First-principles data

rhombohedral Ta2PtAl3 (space group #166), neutral vacancy on the platinum sublattice, vs. pure elements, 24 atoms/cell by r2SCAN meta-GGA -> defect formation energy 3.40 eV
orthorhombic K2P3 (space group #70), neutral vacancy on the potassium sublattice (8-fold site), 40-atom supercell, P-rich conditions by PET-OMat-S (machine-learned potential) -> defect formation energy 0.02 eV